Formula, Space group, Method, Volume [A^3/atom]
MgAuIn, #189, r2SCAN, 20
VTcCl₆, #159, r2SCAN+rVV10, 22